Within harmonic transition-state theory on r2SCAN+rVV10//rev-vdW-DF2, the Al(CH3)3Cl* fragmentation step giving Al(CH3)2Cl* + CH3* on an Ru(0001) slab (remark: the same calculation in rev-vdW-DF2 missed its lab check on barriers; a bond is so stretched that an adsorbate may be little more than its pieces; the path may not begin at the reactant's pose; only an estimate, as no saddle converged; further bonds break past the saddle) is found to have a log10(k_1/s⁻¹), forward step, T = 200 °C of -1.9, a log10(k_1/s⁻¹), forward step, T = 300 °C of 0.8 and a log10(k_1/s⁻¹), forward step, T = 400 °C of 2.7.